Calculated properties

| Formula | Symmetry | System | Method | Calculated E_g (direct) [eV] |
|---|---|---|---|---|
| Al2In3P4Sb | Imm2, no. 44 | at the lattice parameters of In3Al2P4As | DSH+SOC | 1.391 |
| Cs2SbOF5 | I4mm, no. 107 | - | HSEsol | 5.011 |